First-principles data

| Compound | Symmetry | Method | Formation energy per atom [eV/atom] |
|---|---|---|---|
| K3Au3BiSb | #160 | r²SCAN+rVV10 | -0.5 |